Simulation summary

When Ag31AuS8O32Te8 (R3, rhombohedral) is calculated with HSEsol, the net magnetic moment is 0.00 μB/atom.
When Mg9PtAu8Sn9 (I-4m2) is calculated with r2SCAN meta-GGA, the net magnetic moment is 0.00 μB/atom.
We ran r2SCAN meta-GGA on CoTc3 (R-3m, rhombohedral) (remark: the magnetic order is undecided) and found that its net magnetic moment is 0.15 μB/atom.
When normal spinel magnesium aluminium oxide is calculated with r2SCAN+rVV10, the net magnetic moment is 0.00 μB/atom.
We ran r2SCAN meta-GGA on UPbBa2O6 (P2_1/c, monoclinic) and found that its net magnetic moment is 0.00 μB/atom.
When Cs2Sr3Ti4O11F2 (Fmm2) is calculated with r2SCAN meta-GGA, the net magnetic moment is 0.00 μB/atom.
We ran r2SCAN+rVV10 on LiBiO4H2 (P2_1/c, monoclinic) and found that its net magnetic moment is 0.00 μB/atom.
We ran r2SCAN meta-GGA on wurtzite-derived zinc antimony nitride (Cmc2_1, orthorhombic) and found that its net magnetic moment is 0.00 μB/atom.
When Be7Ni16Dy6 (Fm-3m, cubic) is calculated with r2SCAN meta-GGA (remark: 4f moments left out), the net magnetic moment is 0.00 μB/atom.
When BiTa4Na (P4/nmm, tetragonal) is calculated with r2SCAN meta-GGA, the net magnetic moment is 0.00 μB/atom.
We ran r2SCAN+rVV10 on MnSbF9 (P-3) and found that its net magnetic moment is 0.00 μB/atom.
We ran r2SCAN+rVV10 on Ti2CBi (R-3m, rhombohedral) (remark: the magnetic order is undecided) and found that its net magnetic moment is 0.07 μB/atom.
We ran r2SCAN meta-GGA on delafossite CuPrO2 (remark: 4f moments left out) and found that its net magnetic moment is 0.00 μB/atom.
When CaFeHfSb2P6O24 (R3, rhombohedral) is calculated with r2SCAN+U (remark: the magnetic order is undecided), the net magnetic moment is 0.11 μB/atom.
When Zr5N7 (C2/m, monoclinic) is calculated with r2SCAN meta-GGA, the net magnetic moment is 0.00 μB/atom.
When V6In4ZnPbO24 (C2/m, monoclinic) is calculated with r2SCAN+U, the net magnetic moment is 0.00 μB/atom.
We ran r2SCAN meta-GGA on SrY2Sc2Si2S (P4/nmm) (remark: the magnetic order is undecided) and found that its net magnetic moment is 0.18 μB/atom.
When K2Bi(BO3)(CO3) (R-3m) is calculated with r2SCAN+rVV10, the net magnetic moment is 0.00 μB/atom.
We ran r2SCAN+rVV10 on InZnPdRh (F-43m, cubic) and found that its net magnetic moment is 0.00 μB/atom.
When gallium(III) antimonide is calculated with HSE06+D3, the net magnetic moment is 0.00 μB/atom.
We ran r2SCANh on Sn15InMg15BP32 (P1, triclinic) and found that its net magnetic moment is 0.00 μB/atom.
When In9HgNa7Se18 (P312, trigonal) is calculated with r2SCAN+rVV10, the net magnetic moment is 0.00 μB/atom.
When Al31CeN32 (P-43m, cubic) is calculated with r2SCAN meta-GGA (remark: the magnetic order is undecided), the net magnetic moment is 0.02 μB/atom.
When CsCuMo3O10 (P21/m) is calculated with r2SCAN+U, the net magnetic moment is 0.00 μB/atom.